Simulation summary

At the DFT (LDA) level, C2Hf3N2Zr3 [Pm, no. 6] ((010) biaxial strain, ε = +0.8%) shows a longest distance from N to its first shell of neighbours of 2.323 Å and a strain normal to the (010) plane of -0.370 %. According to DFT-PBEsol, beta-Cu2O7P2 ((100) biaxial strain, ε = -1%) (remark: not the ground state) has a calculated band gap of 0.00 eV.